## monoclinic HfO2 (P21/c), N_O center, O site with Hf coordination number 3 and average bond distance 2.08 Å, supercell moment 1 μB for charge +6, 0 μB for charge +5, metastable atomic arrangement for charge +5
HISS results
remark: it has rearranged away from the named sites; an unsure charge correction; such values missed their lab check
relaxation energy in charge state +6, from the equilibrium geometry of charge state +5: 1.82 eV
Huang–Rhys S of the final charge state +6 after a vertical transition at the geometry of charge state +5: 56
effective vibrational quantum ħΩ at charge +6 along the generalized coordinate Q between charge states +6 and +5: 29 meV
relaxation energy in charge state +5, from the equilibrium geometry of charge state +6: 2.00 eV
Huang–Rhys S of the final charge state +5 after a vertical transition at the geometry of charge state +6: 51
effective vibrational quantum ħΩ at charge +5 along the generalized coordinate Q between charge states +6 and +5: 36 meV